Crystal & Space group & Theory & Remark & Energy of mixing from MgCdSSe and MgCdSTe in the Pmc21 structure [meV/atom] \\
\hline
monoclinic Mg$_{2}$Cd$_{2}$S$_{2}$TeSe & Pm, #6 & HSE06 hybrid DFT & doubtful: it includes the strain energy of another functional's geometry & 8.550 \\